First-principles data

We ran HSE06@PBE on TaKF6 (space group No. 132) (at the lattice parameters of KBiF6) and found that its calculated band gap is 8.9 eV. We ran DFT-LDA on MnS (space group R-3m) (-3.6% biaxial strain in the (0001) plane, other dimensions held) and found that its largest on-site spin moment is 4.218 μ_B. Experimentally, unstrained MnS (α, Fm-3m) has an ordered moment of 5 μB (for Mn, low temperature, neutron diffraction). We ran DFT-LDA on α-Si3N4 (space group P31c) (remark: doubtful: it includes the strain energy of another functional's geometry) and found that its enthalpy of formation is -1.5 eV/atom. When it is measured, the formation enthalpy is -828.9 kJ/mol (α). We ran GGA-PBEsol on Sn2GaCuO6 (space group No. 25) and found that its net magnetic moment μ is 0.0 Bohr magnetons per atom. When Ba4Ti3O10 (space group Cmce) (-2.4% uniaxial strain along [010]) is calculated with GGA-PBEsol, the V/N is 13 A^3/atom. When AlB2N3 (space group No. 44) is calculated with PBE+D3(BJ), the electron effective mass is 0.41 mₑ. We ran r2SCAN meta-GGA on Ru7Rh3 (space group P-6m2) and found that its mean density of states in a window of roughly ±0.2 eV centred on EF is 0.977 states/eV per atom. When In2AsSb (space group C222) (-1% uniaxial strain along [100]) is calculated with DFT-LDA, the V/N is 24 A^3/atom. We ran vdW-DF-cx on FeB-type MnB (space group Pnma) and found that its net magnetic moment μ is 0.9 Bohr magnetons per atom. Experimentally, it has a saturation moment per atom of 0.96 μB (0 K). When MoZr2N3 (space group P-3m1) is calculated with AM05, the calculated band gap is 0.0 eV. When Au2Cu2In3Sn (space group Pmm2) (-1% biaxial strain in the (010) plane) is calculated with r2SCAN meta-GGA, the longest Cu–X distance (X = first-shell neighbor) is 3.021 Å and the out-of-plane strain normal to (010) is 1.541 %. When ordered W0.5Mo0.5S0.25Se1.75 (space group No. 156) (-0.8% (0001) biaxial strain) is calculated with optB88-vdW, the hole effective mass mh* harmonically averaged over directions is 1.136 mₑ.